Calculated properties

Compound, Space group, Functional, ΔHf [eV atom⁻¹]
CrFeMnO4, "P4_122, tetragonal", r2SCAN+U, -2.08
Sc2Mg5Zr, Amm2, r2SCAN, 0.00
Zr2Fe, C2/m, r2SCAN, 0.02
Rh5SiZr, "P4/mmm, tetragonal", r2SCAN, -0.68